Computed values

TiNbMoZn (P4mm) by WC -> density of states within about 0.2 eV of the Fermi level 0.865 states/eV per atom, mean Fermi velocity 2.815 10⁵ m/s
Mo$_2$PtNi (Pmm2) by DFT-r2SCAN -> density of states within about 0.2 eV of the Fermi level 0.759 states/eV per atom, mean Fermi velocity 3.543 10⁵ m/s